Computed values

r²SCAN gives a tetragonal Ba<sub>2</sub>InO<sub>3</sub>Cl(1 0 0) slab (P4/nmm) (10.5 Å film) an electron affinity χ of 2.57 eV.
HISS predicts that a monoclinic Ba<sub>2</sub>ZnNAs(0 1 0) slab (P2<sub>1</sub>/m) (4.1 Å film) has an electron affinity χ of 1.21 eV.
r2SCAN+rVV10 predicts that the (001) surface of Hf3N4 (C2/m) (5.4 Å film) has an electron affinity χ of 3.02 eV.
LDA+U gives a two-dimensional (2D) nanosheet of orthorhombic vanadium oxydibromide (Immm) (3 layers) an electron affinity χ of 6.25 eV.
HSE06 gives the (11-20) surface of MgLa2NbO6 (R-3) (5.7 Å film) an electron affinity χ of 2.91 eV.
HISS predicts that a (001) film of RbTiSe2 (about 8 Å thick (on the ordered crystal's own axes), with S for the outermost Se) has an electron affinity χ of 3.11 eV.
GGA-PBEsol predicts that a tetragonal GaAl<sub>2</sub>AsSb<sub>2</sub>(1 0 0) slab (I-4m2) (4.2 Å film) has an electron affinity χ of 3.83 eV.
r2SCAN+SOC predicts that the (100) surface of Rh2O3 (Pbcn) (14.5 Å film) has an electron affinity χ of 3.93 eV.
GGA-PBEsol predicts that a hexagonal ordered Ba<sub>0.5</sub>Ca<sub>0.5</sub>S(11-20) slab (P6<sub>3</sub>/mmc) (6.2 Å film) has an electron affinity χ of 1.91 eV.
HSE06 gives a monoclinic InGa<sub>3</sub>Al<sub>2</sub>P<sub>6</sub>(1 0 0) slab (C2) (11.7 Å film) an electron affinity χ of 4.10 eV.
When GaAs (F-43m) is measured, the electron affinity is 4 eV (single crystal, (100) face, photoemission yield spectroscopy). LDA gives the (100) surface of GaAs (P42/mnm) (17.3 Å film) an electron affinity χ of 4.34 eV.
rev-vdW-DF2 gives a trigonal Ca<sub>2</sub>Au<sub>2</sub>PSb(11-20) slab (P3m1) (4.4 Å film) an electron affinity χ of 3.14 eV.
SCAN predicts that a monoclinic SiGe<sub>2</sub>N<sub>4</sub>(0 1 0) slab (P2<sub>1</sub>/m) (4.5 Å film) has an electron affinity χ of 5.50 eV.
HISS predicts that the (001) surface of Ca2SiO4 (C2/c) (11.9 Å film) has an electron affinity χ of 1.90 eV.
HSE06 predicts that a tetragonal SrZn<sub>2</sub>P<sub>2</sub>(1 0 0) slab (I4/mmm) (11.7 Å film) has an electron affinity χ of 3.31 eV.
r²SCAN gives a trigonal Ta<sub>2</sub>TiSiC<sub>4</sub>(11-20) slab (P3m1) (4.9 Å film) an electron affinity χ of 4.01 eV.
r²SCAN predicts that a rhombohedral LiSnAs(10-11) slab (R-3m) (7.2 Å film) has an electron affinity χ of 3.29 eV.
GGA-PBEsol gives a tetragonal Mg<sub>2</sub>CdZnSe<sub>4</sub>(1 0 0) slab (I-42m) (14.8 Å film) an electron affinity χ of 5.34 eV.
MS1 gives a rhombohedral HgPbO<sub>3</sub>(11-20) slab (R-3) (5.8 Å film) an electron affinity χ of 5.96 eV.
r²SCAN gives an orthorhombic Ba<sub>3</sub>GeO(0 0 1) slab (Pnma) (7.4 Å film) an electron affinity χ of 1.53 eV.
GGA-PBEsol gives the (11-20) surface of In3GaTe4 (R-3m) (4.3 Å film) an electron affinity χ of 4.75 eV.
HISS+SOC gives a cubic Rb<sub>3</sub>Bi(1 1 0) slab (12.6 Å film) an electron affinity χ of 2.32 eV.
GGA-PBEsol predicts that a tetragonal Pb<sub>3</sub>SnS<sub>2</sub>Se<sub>2</sub>(1 1 0) slab (P4/mmm) (8.9 Å film) has an electron affinity χ of 3.75 eV.
HISS predicts that an orthorhombic sodium peroxide(0 1 0) slab (Immm) (14.5 Å film) has an electron affinity χ of 1.59 eV.
r2SCAN+D3(BJ)-ATM gives the (100) surface of Zn2NI (Pnma) (9.5 Å film) an electron affinity χ of 4.18 eV.
GGA-PBEsol gives an orthorhombic In<sub>5</sub>P<sub>2</sub>AsSb<sub>2</sub>(1 0 0) slab (Imm2) (4.4 Å film) an electron affinity χ of 3.68 eV.
HSE06 gives the (010) surface of Cu2HgGeSTe3 (Cm) (8.5 Å film) an electron affinity χ of 4.04 eV.
MGGAC predicts that an orthorhombic lithium aluminum selenide(0 1 0) slab (Pna2<sub>1</sub>) (8.3 Å film) has an electron affinity χ of 2.85 eV.
HSE06 predicts that a monoclinic silicon(0 1 0) slab (P2<sub>1</sub>/m) (7.7 Å film, hydrogen-capped) has an electron affinity χ of 2.83 eV.
GGA-PBEsol gives a LiNbO3-type magnesium metastannate(11-20) slab (7.9 Å film) an electron affinity χ of 5.63 eV.
r2SCAN+D3(BJ) gives a rhombohedral indium(III) telluride(0001) slab (R-3c) (10.0 Å film) an electron affinity χ of 5.31 eV.
BEEF-vdW gives a rhombohedral ordered Cd<sub>0.75</sub>Zn<sub>0.25</sub>S(11-20) slab (R3m) (4.0 Å film) an electron affinity χ of 4.06 eV.